{"formula": "TiO₂ (anatase, 8 f.u.) with Ti partially replaced by 2 In and 2 Ta", "case": "lowest in energy of the arrangements tried, relaxed to σ_ij = 0, P1̄ space group, indexed on the ideal anatase cell with a ≤ b", "xc": "PBEsol on r²SCAN+rVV10 geometries", "remark": "this method missed its lab check", "aa component of the electronic dielectric tensor": 5.51, "clamped-ion permittivity along the b axis": 5.37, "optical permittivity ε_∞ along c": 5.15}
{"formula": "amorphous In-Ga-Zn oxide (In:Ga:Zn = 2:1:2)", "case": "O vacancy (charge +1; the missing O was bonded to 2 In, 1 Ga and 1 Zn; nearest metals Ga at 1.8 Å, Zn at 1.9 Å, In at 2.7 Å, In at 2.8 Å and Zn at 3.3 Å)", "xc": "r²SCAN", "remark": "not checked against measurements; a learned potential made the glass; this form is never the stable one in HSE06", "rms width of the whole ESR spectrum from In, Ga and H hyperfine coupling [mT]": 38.8, "square root of the second central moment of the full EPR spectrum due to In, Ga and H hyperfine interactions without the nucleus contributing most [mT]": 12.2, "PR_spin (fraction of cell, ≈160 atoms)": 0.059}
{"formula": "copper dialuminide (CuAl₂)", "sg": "#140", "case": "Fᵢ defect, lowest-energy site, F coordinated by 2 Al, relative to gas-phase F₂", "xc": "RPBE on rescaled r²SCAN geometries", "remark": "not checked against measurements", "E_sol (no ZPE) [eV]": -2.66, "energy of solution corrected for zero-point vibrations using r2SCAN frequencies [eV]": -2.63}
{"formula": "clean strained Ge(001)-(2×1), ε_∥ = +1.5%", "case": "reaction Ge2H6(g) → GeH3* + GeH3* (dissociative adsorption; the two halves go to the two atoms of one dimer) at whichever two nearby dimer atoms give the lowest path (bare Ge and bare Ge), 2.64 nm² surface cell", "xc": "RPBE//r²SCAN+rVV10", "remark": "not checked against measurements", "binding energy before reaction (negative if bound) [eV]": 0.20, "E(product) − E(separated reactants) [eV]": -1.07}
{"formula": "ferroelectric orthorhombic hafnium dioxide", "case": "Hᵢ defect, in the lowest-energy configuration along its migration path", "xc": "HSE", "remark": "not checked against measurements", "charge-state -1 relaxation volume, Fermi level pinned to the valence band edge [Å3]": 3.3, "relaxation volume in charge state -1 with the Fermi level at the conduction band minimum [Å3]": 1.9}
{"formula": "monoclinic (P21/c) ZrO2 with Gd on 12.5% of the cation sites and F on 6.25% of the anion sites", "case": "stress-free, one quasi-random Zr28Gd4O60F4 cell", "xc": "LDA", "remark": "not checked against measurements", "average high-frequency dielectric constant ε_∞": 5.04}
{"formula": "appearance of H⁺ from gaseous GeH₃F under electron impact (co-products: GeH₂F + 2 e⁻)", "xc": "PBE0-D3(BJ)//ωB97X-D3(BJ)", "remark": "not checked against measurements", "thermochemical threshold E_th(0 K) [eV]": 17.08}
{"formula": "boron-doped wurtzite AlN (8.33% of cation sites)", "case": "biaxially strained (+2%) (0001) film, single Al₄₄B₄N₄₈ SQS, coherent polarization reversal through the layered hexagonal phase", "xc": "r²SCAN", "half the switched polarization along c [μC/cm²]": 129.6}
{"formula": "amorphous SiO2 with 4.1 Si-CH3 per nm²", "case": "Sn atom (in a molecule with no bond to the surface; bonded to 4 N) of intact adsorbed Sn(NMe2)4, coverage 0.69 per nm²", "xc": "HSE06 ΔSCF on r²SCAN+rVV10 geometries", "remark": "not checked against measurements; one small patch, and a learned potential made the glass", "core-level Sn 3d5/2 binding-energy shift (relative to Sn bonded to 4 N in gaseous Sn(NMe2)4) [eV]": -0.59}
{"formula": "Cu2GeS3", "sg": "Imm2", "case": "r2SCAN structure, axes a < c < b", "xc": "r²SCAN", "remark": "its Fermi surface is small, so slight doping could change this greatly; it has a gap, or nearly one, in some functional, so may be no metal", "areal ballistic conductance for transport normal to the (001) plane [×10¹⁵ S/m²]": 0.00859, "areal ballistic conductance for transport normal to the (100) plane [×10¹⁵ S/m²]": 0.0172, "areal ballistic conductance for transport normal to the (010) plane [×10¹⁵ S/m²]": 0.00590, "areal ballistic conductance for transport normal to the (110) plane [×10¹⁵ S/m²]": 0.0165, "areal ballistic conductance for transport normal to the (101) plane [×10¹⁵ S/m²]": 0.0149, "areal ballistic conductance for transport normal to the (011) plane [×10¹⁵ S/m²]": 0.00839}
{"formula": "Sn_Ta substitutional defect in amorphous Cu₅₀Ta₅₀", "case": "average over sites", "xc": "RPBE on r²SCAN geometries", "remark": "not checked against measurements; a learned potential made the glass; only 2 sites gave a value", "formation energy of the substitutional atom, bulk Sn and Ta references [eV]": 0.17}
{"formula": "Y3Pd2Si3", "sg": "Cmcm", "case": "r2SCAN structure, axes a < b < c", "xc": "LAK", "areal ballistic conductance for transport normal to the (001) plane [×10¹⁵ S/m²]": 0.130, "areal ballistic conductance for transport normal to the (100) plane [×10¹⁵ S/m²]": 0.271, "areal ballistic conductance for transport normal to the (010) plane [×10¹⁵ S/m²]": 0.275, "areal ballistic conductance for transport normal to the (110) plane [×10¹⁵ S/m²]": 0.266, "areal ballistic conductance for transport normal to the (101) plane [×10¹⁵ S/m²]": 0.263, "areal ballistic conductance for transport normal to the (011) plane [×10¹⁵ S/m²]": 0.229}
{"formula": "gallium monoarsenide (GaAs)", "case": "(Hᵢ + Sn_Ga) complex, charge 0, C3v symmetry, local vibrational mode: the 2nd highest of 2, a bend or wag of H across its bond to Sn, 2-fold degenerate", "xc": "r²SCAN", "deuterium isotopic shift Δν in the harmonic approximation (D substituted for the defect H) [cm⁻¹]": -210.3, "harmonic H/D frequency ratio with the defect's H replaced by D": 1.405}
{"formula": "Y on the Zr sublattice at the 180° domain boundary on (010) in polar orthorhombic ZrO₂ (Pca2_1, No. 29)", "case": "wall without tetragonal-mode reversal or polar-layer shift, one q = -1 defect per 54 Å² of wall, located at (0, 0, 0) in the non-polar parent cell", "xc": "r²SCAN+rVV10", "distance from Y to its nearest bonded neighbour at the lowest-energy domain-wall site [Å]": 2.20, "Y Bader charge at the energetically favoured wall site [e]": 2.25, "distance from Y to its nearest bonded neighbour in the preferred domain [Å]": 2.16, "Q_B(Y), lower-energy domain [e]": 2.25}
{"formula": "polar orthorhombic (Pca21) ZrO₂ with La on 12.5% of the cation sites and Nb on 12.5% of the cation sites", "case": "fully relaxed, single Zr₂₄La₄Nb₄O₆₄ SQS", "xc": "r²SCAN+rVV10", "remark": "the polar phase is strongly distorted", "crystal density [g cm⁻³]": 6.041}
{"formula": "α-arsenic(III) telluride", "case": "Sb_As defect, 4i lattice site bonded to 3 Te, mean bond length 2.67 Å, formation energies referenced to the elements in their standard phases", "xc": "r²SCAN+rVV10 with HSE06 band edges", "remark": "not checked against measurements", "formation energy (E_F = E_g/2) [eV]": -0.31, "favoured charge state with the Fermi energy at the middle of the band gap [e]": 0.00}
{"formula": "the gas-phase reaction Ru(EtCp)(dmpd) + Si(OH)(NH2)3 → Ru(OSi(NH2)3)(dmpd) + EtCpH", "case": "second reactant: a molecular model of a silanol on nitride; surface modeled: silicon nitride; EtCpH: 1-ethylcyclopentadiene, dmpd: 2,4-dimethylpentadienyl", "xc": "transition-state theory with Eckart tunneling on ωB97M-V//ωB97X-D3(BJ)", "remark": "not checked against measurements; another of the model's groups binds in the highest saddle, which may lie too low; part of the path wasn't followed, so the barrier may be higher", "log10 of the per-collision reaction probability at 100 °C in the high-pressure limit": -25.9, "log10 of the per-collision reaction probability at 200 °C in the high-pressure limit": -22.1, "log10 of the per-collision reaction probability at 300 °C in the high-pressure limit": -19.6, "log10 of the per-collision reaction probability at 400 °C in the high-pressure limit": -17.8}
{"formula": "model structure 3 for the SiO₂-on-Si(001) system", "case": "added F atom (bonded to 1 Si at 1.60 Å; 2.0 Å into the amorphous SiO2 from the interface) at a regular Si-Si bond with added F (charge -1; 0.4 Å into the Si from the interface) in a stack", "xc": "HSE", "remark": "one small model of the interface; the passivant doesn't stay bonded at the defect; the named bond stays whole, and another breaks", "ground-state IAO charge of F [e]": -0.54}
{"formula": "amorphous indium-gallium oxide (2:1 In:Ga)", "case": "Ga atom (bonded to 5 O; 3.67 Å from the defect) at an O vacancy holding one H (charge +1; as H on metal; the missing O was bonded to 3 In and 1 Ga; nearest metals In at 2.1 Å, Ga at 2.1 Å, In at 2.4 Å, In at 2.6 Å and In at 3.3 Å)", "xc": "r²SCAN", "remark": "not checked against measurements; a learned potential made the glass; without the cell's charged background, about 0.2 eV higher per unit of positive charge; with the core hole its sign may differ", "initial-state contribution to the Ga 1s binding energy shift from the average over Ga atoms in the defect-free film [eV]": -0.08, "initial-state gallium 1s core-electron binding energy minus that of the same atom without the defect [eV]": 0.12}
{"formula": "interstitial H near the interface of HfO2 on Si(001)", "case": "0.9 Å into the Si from interface 1, the upper (001) face of Si against HfO2, bonded to 1 O at charge +1, bonded to 1 Si at charge -1", "xc": "HISS", "remark": "one site in one model; one charge is only metastable; the same calculation in HSE06 missed its lab check", "0/-1 trap level above the silicon valence band edge [eV]": -0.02}
{"formula": "substitutional Mo at a top-layer Al site of the Al-terminated Al₃Ti(110) surface", "xc": "r²SCAN+rVV10 on rescaled rev-vdW-DF2 geometries", "remark": "the same calculation in rev-vdW-DF2 missed its lab check on pure metals", "substitutional formation energy E_form (Mo supplied by solid molybdenum, Al removed to solid aluminum) [eV]": 2.08, "segregation energy E_seg with respect to the same type of site at a depth of 5.4 Å (negative if this site is favoured) [eV]": 0.74}
{"formula": "aqueous oxidation of the Si-Si bond of SiH2(OH)-SiH2CH3 (a cluster model of carbon-doped silicon) by peracetic acid", "case": "stepwise oxidative pathway, 1 M etchant, 3 added explicit waters", "xc": "ωB97M-V/C-PCM//B3LYP-D4", "remark": "this method missed its lab check", "overall free-energy barrier ΔG‡ (25 °C, largest climb from the reactants or any earlier minimum) [kJ/mol]": 86.1, "log10(k_Eyring/s⁻¹) per bond at 25 °C with 1 mol/L etchant": -2.3}
{"formula": "gas-phase electron-impact dissociative ionization e + W(CO)₂(N₂) → W(CO)(N₂)⁺ + CO + 2e", "xc": "ωB97M-V//ωB97X-D3(BJ)", "remark": "not checked against measurements", "thermochemical threshold E_th(0 K) [eV]": 8.82}
{"formula": "hydroxylated α-Al2O3(0001), with 15.3 bridging OH per nm²", "case": "band of the Si-H stretch of SiH2 bonded to Cl and O (2 modes per cell) at the reacting site after the step O-H* + SiH2Cl2 → O-SiH2Cl* + HCl, 1.4 nm² cell", "xc": "rev-vdW-DF2", "remark": "the product may have lower forms", "d_avg of the bonds involved in the stretching mode [Å]": 1.489}
{"formula": "gaseous GeI4", "case": "name: germanium tetraiodide", "xc": "r²SCAN-D4//ωB97X-D3(BJ)", "remark": "this method's mean absolute error is over its lab check's limit", "vertical ionization potential [eV]": 8.88}
{"formula": "single Na impurity atom in a borosilicate glass of composition four B to 15 Si", "case": "+1 charge state, Fermi level at the middle of the gap, averaged over supercells using the most stable site in each", "xc": "HSE06 on r²SCAN geometries", "remark": "not checked against measurements; the glass is a bond-switching model", "dissolution energy with respect to a free Na atom [eV]": -2.91}
{"formula": "CCHCCHCHCC adsorbed on the Ru(101̄1) surface", "xc": "rev-vdW-DF2", "shortest adsorbate-to-substrate C–Ru bond distance [Å]": 1.99, "longest C–C bond in the adsorbed species [Å]": 1.49}
{"formula": "first intermediate in the aqueous cleavage of the Si-O bond of Si(OH)2F-OSiH3 (a cluster model of SiO2) by water (helped by acetic acid)", "case": "3 further explicit waters, etchant at 1 mol/L, associative path; at this point: adduct", "xc": "B3LYP-D4/C-PCM", "r(Si–O_leaving) [Å]": 1.651}
{"formula": "3C-SiC", "sg": "F-43m", "case": "Rh on C's site, charge +1, no free-carrier scattering, 1e20 defects/cm³", "xc": "HSE06 (partly with r²SCAN force constants) + T-matrix and Boltzmann transport", "remark": "the same calculation in r2SCAN missed its lab check on dopants that give free carriers; the defect's scattering is probably a little low; may not be converged in the phonon mesh; from a small supercell, whose images affect the defect strongly", "lattice thermal conductivity at 300 K with a boundary scattering length of 20 nm [W m-1 K-1]": 30.4, "lattice thermal conductivity at 300 K with a boundary scattering length of 100 nm [W m-1 K-1]": 69.1, "lattice thermal conductivity at 300 K with a boundary scattering length of 1000 nm [W m-1 K-1]": 121}
{"formula": "the reaction CH3CH2C* → CH3CHC* + H* on Rh(211)", "xc": "rev-vdW-DF2", "remark": "not checked against measurements", "reaction energy at infinite separation of the adsorbed species [eV]": -0.10}
{"formula": "gas-phase dissociative ionization e⁻ + CuCp(NMe3) → Cu(NMe3)⁺ + Cp + 2 e⁻", "xc": "B2GP-PLYP-D3(BJ)//ωB97X-D3(BJ)", "remark": "not checked against measurements", "thermochemical threshold E_th(0 K) [eV]": 8.90}
{"formula": "Si-site Ti at the coincidence heterointerface of CoSi₂(111) (Si termination) with Si₃N₄(0001) (β phase)", "case": "areal solute density 1/0.49 nm⁻², commensurate 4:1 surface cells, θ = 0°, ε(Si₃N₄) = -1.2%, -1.2%", "xc": "RPBE", "remark": "the same calculation in r2SCAN missed its lab check; an idealized interface, with no sites tried inside the Si3N4; the fracture surfaces are metastable; includes a transfer of charge that parted faces wouldn't have", "Rice-Wang strengthening energy per solute atom (positive = strengthening, negative = embrittling), solute remaining on the Si₃N₄ surface [eV]": 0.39}